Calculated properties

ordered CdS$_{0.75}$Se$_{0.25}$ (C2/m), Br incorporated on the S sublattice (site 2 of 2), 1 in 12
functional: r²SCAN+rVV10
substitution energy E$_{sub}$: -0.21 eV

C$_{4}$N$_{4}$TaZr$_{7}$ (Pm), Hf incorporated on the Zr sublattice (site 5 of 7), 7.14% Hf
functional: DFT-r2SCAN
density of states within about 0.4 eV of the Fermi energy: 0.289 states/eV per atom

CaO$_{8}$S$_{2}$Sr (P$\bar{3}$m1), F incorporated on the O sublattice (1-fold site), 1 in 24
functional: r²SCAN+D3(BJ)-ATM
net magnetic moment of the simulation cell (spin only): 1 μ_B
highest spin moment of any atom: 0.242 μ_B

Ca$_{2}$S$_{4}$Sn (Pbam)
functional: vdW-DF3-opt2
calculated largest spacing between adjacent energy levels near the Fermi level: 0.709 eV
calculated energy of the lowest unoccupied state relative to the highest occupied state: 0.709 eV
experiment: Ca2S4Sn (orthorhombic): band gap 2.32 eV

CdMgSe$_{4}$Zn$_{2}$ (Pmm2), In incorporated on the Mg sublattice, 1 in 4
functional: DFT (LDA)
remark: doubtful: it includes the strain energy of another functional's geometry
substitution energy E$_{sub}$: 2.43 eV

ScBiSe3 (P21/m), (100) surface, 13.0 Å film
functional: DFT-r2SCAN
ionisation energy: 6.32 eV

ordered Ga$_{0.5}$Al$_{0.5}$P (P3m1)
functional: DFT-r2SCAN
unit-cell parameter a: 3.854 Å
lattice parameter c: 25.39 Å

AgAu$_{2}$Ca$_{3}$In$_{3}$ (P31m)
functional: DFT-r2SCAN
unit-cell parameter a: 7.973 Å
lattice parameter c: 3.875 Å

Nb$_{2}$O$_{6}$Ta (P4$_{2}$/mnm), (001)-oriented surface, 17.5 Å film
functional: DFT-r2SCAN
work function: 3.17 eV

ordered In$_{0.75}$Al$_{0.25}$N (R$\bar{3}$m)
functional: vdW-DF3-opt1
calculated energy gap: 0.78 eV

InS$_{2}$Se$_{2}$Ta$_{2}$ (Imm2), (100)-oriented surface, 8.5 Å film
functional: r²SCAN+SOC
remark: doubtful: it includes the strain energy of another functional's geometry
surface energy: 0.94 J/m²

CCrMn$_{2}$ (Cmcm), neutral O in an interstitial position, 24-atom cell, from the pure elements
functional: revTPSS
remark: doubtful: it includes the strain energy of another functional's geometry
formation enthalpy: 0.32 eV

AgGe$_{2}$La$_{2}$Pd (P$\bar{6}$m2), (11$\bar{2}$0)-oriented surface, 11.0 Å film
functional: rMS-RPBEl
density of states within about 0.2 eV of the Fermi energy: 0.703 states/eV per atom

AgAlO2 (Pna21), In substituting for Ag, 1 in 8
functional: MS1
remark: doubtful: it includes the strain energy of another functional's geometry
substitution energy E$_{sub}$: -0.65 eV

AlC$_{2}$SbZr$_{4}$ (P$\bar{6}$m2), (11$\bar{2}$0)-oriented surface, 6.7 Å film
functional: DFT-HSE06
calculated energy gap: 0.00 eV

MnRhNiGa (F-43m), (110) surface, 6.2 Å film
functional: DFT-PBEsol
work function: 4.72 eV

AlCd$_{11}$Fe$_{2}$ (Cm)
functional: DFT-r2SCAN
atomic volume: 20.1 Å^3/atom

FeNi2S4 (I41/amd)
functional: DFT-r2SCAN
density of states within about 0.4 eV of the Fermi energy: 0.552 states/eV per atom

In$_{2}$Zr, thin (001)-oriented layer, about 14 Å thick, with Zn for the outermost In
functional: DFT-r2SCAN
density of states within about 0.2 eV of the Fermi energy: 0.504 states/eV per atom

ClLiO$_{2}$ (P4$_{2}$/ncm), two-dimensional crystal, 1 layer
functional: MVS
electron affinity χ: 1.16 eV

MgIn2Se4 (Fd-3m), neutral In vacancy, 28-atom cell
functional: r²SCAN+D3(BJ)-ATM
calculated largest spacing between adjacent energy levels near the Fermi level: 1.287 eV
calculated energy of the lowest unoccupied state relative to the highest occupied state: 0.000 eV

As$_{2}$GaIn$_{5}$Sb$_{4}$ (C2), (100)-oriented surface, 13.4 Å film
functional: r²SCAN+D3(BJ)-ATM
surface energy: 0.54 J/m²

SrBeSbH (P3m1), (11-20) surface, 8.4 Å film
functional: DFT-PBEsol
calculated energy gap: 1.11 eV

Hf$_{5}$InRu$_{4}$ (P4/mmm), (110)-oriented surface, 9.0 Å film
functional: DFT-HSE06
density of states within about 0.2 eV of the Fermi energy: 0.467 states/eV per atom